{"formula": "Ta2Hf6BaSb4S24", "sg": "P-1, No. 2", "xc": "DFT (r2SCAN)", "net magnetic moment μ [μB/atom]": 0.00}
{"formula": "(0 0 1)-oriented intermetallic Fe4Ir3Al surface", "sg": "P2_1/m, No. 11", "case": "slab: large", "xc": "DFT (r2SCAN)", "ΔE_O* (r2SCAN) [eV]": -0.13}
{"formula": "CsLaTe4 (cesium lanthanum telluride)", "sg": "P4/nbm, No. 125", "case": "(0 0 1) facet", "xc": "DFT (r2SCAN)", "ionization energy [eV]": 1.66}
{"formula": "Sc3SiSe2", "sg": "C2/c, No. 15", "xc": "r2SCAN+rVV10", "calculated density [g cm⁻³]": 4.38, "signed distance to the hull of all other phases (positive above) [meV/atom]": -2, "cohesive energy Ec [eV per atom]": 5.38, "density of states at the Fermi energy [per eV per atom]": 0.31}
{"formula": "Zr36Au16C18PS", "sg": "Pm", "xc": "DFT (r2SCAN)", "formation energy from the elements [eV per atom]": -0.81}
{"formula": "Fe2ZrSi (iron zirconium silicide)", "sg": "Fm-3m, No. 225", "xc": "DFT (r2SCAN)", "net magnetic moment μ [μB/atom]": 0.00}
{"formula": "B20 MnSi", "sg": "P213", "xc": "DFT (r2SCAN)", "calculated density [g cm⁻³]": 5.82, "signed distance to the hull of all other phases (positive above) [meV/atom]": -10, "cohesive energy Ec [eV per atom]": 4.27, "density of states at the Fermi energy [per eV per atom]": 0.25, "measured": "density 5.88 g/cm³"}
{"formula": "YGa3Te6 (yttrium gallium telluride)", "sg": "P-31c, No. 163", "case": "(11-21) facet", "xc": "r2SCAN+rVV10", "surface energy [J/m2]": 0.40}